First-principles data

According to r2SCAN+rVV10, the point defect In_{Hg} in ordered Mg0.25Hg0.25Zn0.5S in I-42m (1 out of 4) has a substitutional energy of 0.23 eV.
According to rVV10, the point defect Sc_{Mo} (site 1 of 2) in TiMo2VS8 in P3m1 (1 out of 6) has an average DOS within approximately ±0.4 eV of the Fermi level of 0.387 states/eV per atom, a near-E_F spin polarization of -12.53 %, a net μ_spin per cell of 2.575 μ_B and a largest atomic spin magnetic moment of 0.837 μ_B.
At the BEEF-vdW level, WRu2Ga in P4/mmm shows an average DOS within approximately ±0.4 eV of the Fermi level of 0.617 states/eV per atom.
At the r2SCAN+SOC level, the (111) surface of Ti3In in Pm-3m (d_slab = 7.1 Å) shows a γ_surf of 1.82 J m⁻².
At the PET-OMAD-S (machine-learned potential) level, Zr5Al in P-62m shows an elastic tensor component C44 of 43.44 GPa, an ω_max(Γ) of the simulation cell of 259.8 cm^-1, a ν_H of 0.295, an isotropic aggregate V_P of 4.974 km/s, a speed of sound (shear waves, polycrystal) of 2.683 km/s and an elastic Debye temperature θ_D of 322.0 K.
According to r2SCAN+D3(BJ)-ATM, a sheet of SbSeCl in C2/m (2 layers) has a hole eff. mass (directional harmonic avg.) of 0.657 m0.
According to rVV10, Ge2As2Te5 in P-3m1 has a calculated widest DOS gap near the Fermi level E_F of 0.295 eV and a calculated HOMO-LUMO energy gap ΔE_HL of 0.295 eV.
At the r²SCAN level, the (100) surface of ZrNi5B2 in Immm (d_slab = 8.4 Å) shows a calculated E_gap of 0.00 eV.
According to GGA-PBEsol, ordered Sr0.5Ca0.5Ru2Ga5 in C2/m has a ΔE_f of -0.33 eV atom⁻¹.
At the r²SCAN level, the neutral point defect Au_{Ni} in NiAuCu2Zn4 in R-3m (32-atom cell, chemical potentials of the pure elements) shows a defect formation enthalpy ΔH_f of 0.03 eV.
According to PET-OMAD-S (machine-learned potential), the neutral point defect V_{In} in ZrAuInSn in Pmmm (32-atom cell, chemical potentials of the pure elements) has a defect formation enthalpy ΔH_f of 0.74 eV.
According to r²SCAN, the (10-11) surface of Fe3Ge2 in R-3m (d_slab = 8.3 Å) (remark: doubtful) has a WF of 4.65 eV.